With GAM, we obtain for Ag2CdSSe3Si (space group Cm, #8) a Voigt–Reuss–Hill shear modulus of 15.02 GPa, an E_VRH of 40.02 GPa, a polycrystalline Poisson's ratio ν (Hill average) of 0.332, a speed of sound (longitudinal, polycrystalline) of 3.528 km/s and an isotropic aggregate VS of 1.769 km/s. Calculations on GaMnV2 (space group Ama2, #40) with MACE-MPA-0 (machine-learned potential) (remark: without LO-TO splitting) yield a top zone-centre optical mode of 201 1/cm. Calculations on Al2AsGa3NP3 (space group C222_1, #20) ((001)-plane biaxial strain: +1.5%) with r2SCAN meta-GGA yield a strain energy per atom of 4.101 meV/atom and a mean in-plane stress σ∥ (positive = tensile) of 2.286 GPa. Calculations on Lu2Pt (space group Pnma, #62) with DFT (PBEsol) yield a formation energy from the elements of -0.94 eV atom⁻¹.